First-principles data

Formula & Space group & Theory & Result \\
\hline
ZnCd2CaO4 & No. 6 & SevenNet-0 (machine-learned potential) & shear modulus (Hill average) 20.82 GPa; Young's modulus (Hill average) 57.89 GPa \\
LiBSe2 & No. 156 & SevenNet-l3i5 (machine-learned potential) & shear modulus (Hill average) 13.02 GPa; Young's modulus (Hill average) 35.85 GPa; elastic constant C11 71.91 GPa; elastic constant C12 49.84 GPa; elastic constant C13 22.64 GPa; elastic constant C33 102.3 GPa \\
InHf3N4 & No. 221 & DFT-PBEsol & shear modulus (Hill average) 120.8 GPa; Young's modulus (Hill average) 310.7 GPa; elastic constant C11 489.0 GPa; elastic constant C12 118.2 GPa; elastic constant C44 90.07 GPa; Poisson's ratio (Hill average) 0.286 \\
NbAs (niobium arsenide) & No. 109 & SevenNet-l3i5 (machine-learned potential) & shear modulus (Hill average) 71.41 GPa; Young's modulus (Hill average) 189.0 GPa; elastic constant C11 269.9 GPa; elastic constant C12 168.8 GPa; elastic constant C13 138.6 GPa; elastic constant C33 203.4 GPa \\
InC & No. 225 & MACE-MPA-0 (machine-learned potential) & shear modulus (Hill average) 37.33 GPa; Young's modulus (Hill average) 99.60 GPa; elastic constant C11 153.5 GPa; elastic constant C12 73.08 GPa; elastic constant C44 35.53 GPa; Poisson's ratio (Hill average) 0.334 \\
Al3GaO6 & No. 146 & DFT-PBE & shear modulus (Hill average) 127.2 GPa; Young's modulus (Hill average) 320.4 GPa; elastic constant C11 422.1 GPa; elastic constant C12 153.7 GPa; elastic constant C13 109.1 GPa \\
Sn2CdO5 & No. 63 & MACE-MPA-0 (machine-learned potential) & shear modulus (Hill average) 35.11 GPa; Young's modulus (Hill average) 96.64 GPa; Poisson's ratio (Hill average) 0.376; longitudinal speed of sound in a polycrystal 5.384 km/s; transverse speed of sound in a polycrystal 2.400 km/s; elastic Debye temperature 329.6 K \\
In2ZnGeO6 & No. 148 & SevenNet-l3i5 (machine-learned potential) & shear modulus (Hill average) 58.38 GPa; Young's modulus (Hill average) 152.3 GPa; elastic constant C11 259.3 GPa; elastic constant C12 129.6 GPa; elastic constant C13 59.42 GPa; elastic constant C33 189.5 GPa \\